We ran DFT-HSE06 on Li2CaBeN2 (space group #58) and found that its theoretical band gap is 2.92 eV.

We ran DFT-r2SCAN on Cu(OH)F (space group #7) and found that its theoretical band gap is 1.26 eV.

We ran DFT-HSE06 on Al3BN4 (space group #31) and found that its theoretical band gap is 5.79 eV.

We ran DFT-r2SCAN on ScMnCo2C (space group P4/mmm) and found that its theoretical band gap is 0.00 eV.

When Li5HF6 (space group #1) is calculated with DFT-HSE06, the theoretical band gap is 10.30 eV.

When BaLaCuTe3 (space group Cmcm) is calculated with DFT-PBE, the theoretical band gap is 0.83 eV.

We ran GW (G0W0 from r2SCAN) on MgIn2Se4 (space group #11) (start: r²SCAN) and found that its theoretical band gap is 2.22 eV.

When Ti4Fe2Ge3 (space group #38) is calculated with DFT-PBE, the theoretical band gap is 0.00 eV.